Simulation summary

r²SCAN+rVV10 gives a surface O atom (bonded to Si; 4.1 Å below the adsorbate-free surface's top heavy atom) beside intact adsorbed OH on SiO$_{2}$ (amorphous, Si-CH$_{3}$ coverage 4.1 nm⁻²) (0.69 nm⁻² coverage) (remark: one small patch, and a learned potential made the glass; at best metastable, as a reacted form is lower; a bond of the surface opens) a bonded O–Si distance of 1.65 Å.